Computed values

| formula | space group | system | theory | remark | lowest ω_opt(Γ) (< 0 if imaginary) [1/cm] |
|---|---|---|---|---|---|
| Cd6SSeTe4 | P-3m1 | - | MACE-MPA-0 (machine-learned potential) | - | -68.94 |
| CuPdPSeS | Cmc2_1, No. 36 | - | SevenNet-0 (machine-learned potential) | doubtful: it relaxed to a cell whose proportions differ from the given one's by over 8% | 51.96 |
| C10H10Cl4N2Pt | C2/m, No. 12 | 2 GPa | HSE06+D3(BJ) | - | 57.48 |
| SnLa4PTe2 | P2/m, No. 10 | - | MACE-MPA-0 (machine-learned potential) | - | 59.57 |
| Pt5O8 (platinum oxide) | F-43m, No. 216 | - | PET-OMat-S (machine-learned potential) | - | -42.36 |
| Cd4SSe2Te | I-42m, No. 121 | - | r2SCAN meta-GGA | - | 41.45 |
| InRhF6 | R-3 | - | PET-MAD-S 1.6 (machine-learned potential) | - | 148.4 |
| V2RhNi | P4/mmm | - | PET-OMat-S (machine-learned potential) | - | 118.1 |
| Rh2CoGe (rhodium cobalt germanide) | I4/mmm, No. 139 | - | PET-OMat-S (machine-learned potential) | - | 105.3 |
| SiAs2O7 | P6_3/m, No. 176 | - | MACE-MPA-0 (machine-learned potential) | - | -30.03 |
| Hf5Al2N3 | R-3m | - | PET-MAD-S 1.6 (machine-learned potential) | - | 54.22 |
| LiCuSe (lithium copper selenide) | P6_3/mmc, No. 194 | - | vdW-DF3-opt2 | - | -65.57 |